Ba<sub>4</sub>Zn<sub>5</sub>Ge<sub>29</sub> in F-43m was studied in DFT-r2SCAN, where its atomic volume equals 24.8 Å3/atom.

Within PBEsol+DMFT at 600 K with a fixed double counting, paramagnetic, VNiB in Pnma (double counting: fixed, bands: pbesol, kelvin: 600) is found to have a DMFT gap in the paramagnetic phase of 0.0 eV, a DMFT quasiparticle mass enhancement m*/m<sub>b</sub> of 1.25, a DMFT electronic specific heat coefficient per formula unit of 1.6 mJ/(mol K²), a largest screened local moment along one axis from paramagnetic DMFT of 0.14 μ_B and a maximum DMFT instantaneous local moment √⟨m_z²⟩ of 1.81 μ_B.

Within DFT-r2SCAN, Mn<sub>3</sub>Be in I4/mmm is found to have a bulk modulus K of 76 GPa.

TeS<sub>2</sub> in Ama2 was studied in DFT-HSE06, where its calculated minimum direct band gap equals 2.49 eV.

BiInSe<sub>3</sub> in P1 (non-spin-polarized) was studied in r²SCAN+rVV10, where its atomic volume equals 27.8 Å3/atom.

The (001) surface of Ti2VGa in Cmcm was studied in DFT-PBEsol, where its work function equals 4.38 eV.

Mn<sub>2</sub>Pt in P4/mmm was studied in DFT-r2SCAN, where its formation enthalpy equals -0.56 eV atom⁻¹.

Within DFT-r2SCAN, SrSc<sub>2</sub>IrO<sub>6</sub> in R3 (remark: the magnetic order is undecided) is found to have a magnetic moment of 0.10 Bohr magnetons per atom.

Fe<sub>12</sub>ThO<sub>20</sub> in F23 was studied in r²SCAN+U, where its maximum local magnetic moment equals 3.61 μ_B, its net magnetization equals 0.00 T and its lowest energy among non-FM spin configurations, referenced to FM equals -309 meV per magnetic atom.

Within r²SCAN+U, Ni<sub>3</sub>ZrO<sub>5</sub> in P2<sub>1</sub>/c is found to have a formation enthalpy of -2.04 eV atom⁻¹.

MgGeS3 in P-1 (no spin) was studied in r²SCAN+rVV10, where its atomic volume equals 22.1 Å3/atom.

CuMnO<sub>3</sub> in Imm2 was studied in r²SCAN+U, where its atomic volume equals 9.3 Å3/atom.

Within DFT-HSE06, CaB<sub>2</sub>O<sub>4</sub> in P6<sub>3</sub> is found to have a calculated minimum direct band gap of 7.84 eV.

Within r²SCAN+U, Ti5V14O24 in P-3m1 is found to have a formation enthalpy of -2.58 eV atom⁻¹.

Within r²SCAN+DMFT at 600 K with a fixed double counting, paramagnetic, Mo<sub>2</sub>Fe<sub>2</sub>SiAs in Pmc2<sub>1</sub> (double counting: fixed, bands: r2scan, kelvin: 600) is found to have a DMFT gap in the paramagnetic phase of 0.0 eV and a largest screened local moment along one axis from paramagnetic DMFT of 0.80 μ_B.

NaPb<sub>3</sub>PmO<sub>5</sub> in P2<sub>1</sub>/m was studied in DFT-r2SCAN, where its ρ equals 7.34 g cm⁻³ and its energy above the convex hull of competing phases equals 36 meV per atom.

K5TiWO2F11 in Cm was studied in DFT-r2SCAN, where its formation enthalpy equals -3.14 eV atom⁻¹.

HfNi<sub>3</sub> in Pm-3m was studied in DFT-r2SCAN, where its magnetic moment equals 0.00 Bohr magnetons per atom.

Within DFT-r2SCAN, Mn<sub>3</sub>Si in I4/mmm is found to have a maximum local magnetic moment of 3.33 μ_B, a net magnetization of 0.26 T, a Fermi-level spin polarization magnitude of 77 % and a lowest energy among non-FM spin configurations, referenced to FM of -159 meV per magnetic atom. Experimentally, Mn3Si (Heusler type, Fm-3m) has an ordered moment of 2 μB (for Mn, Mn I site, approximate).

Ti<sub>3</sub>VFe<sub>4</sub>Sb<sub>4</sub> in Pm was studied in DFT-r2SCAN, where its shear modulus μ equals 37 GPa and its Young's modulus equals 97 GPa.

Ba<sub>3</sub>GaTiN<sub>4</sub> in P2<sub>1</sub>/c was studied in DFT-r2SCAN, where its ρ equals 5.37 g cm⁻³, its energy above the convex hull of competing phases equals 96 meV per atom and its atomization energy per atom equals 4.62 eV atom⁻¹.

Rb<sub>3</sub>TlI<sub>4</sub> in R-3m was studied in DFT-HSE06, where its calculated energy band gap equals 3.92 eV.

Within HSE06+D3, monoclinic Y2ZrGeSe6 in P2/c is found to have a magnetic moment of 0.00 Bohr magnetons per atom.

Within DFT-r2SCAN, a (1 1 0)-oriented ZrNb<sub>3</sub>Mn<sub>4</sub>Si<sub>4</sub> surface in Pm is found to have a surface energy of 2.38 J/m^2.